Computed values

An inhibitor layer of butylamine (bound by BuNH2 → C4H10N* + ½ H2) on bare copper(111) (A = 1.48 nm² per cell) was studied in RPBE//r2SCAN+rVV10 (remark: r2SCAN+rVV10 missed its lab check on layers' densities and losses), where its coverage-dependent reaction energy per added molecule (4 to 4.7 molecules per nm²) equals 1.43 eV and its coverage-dependent reaction energy per added molecule (4.7 to 5.4 molecules per nm²) equals 1.69 eV.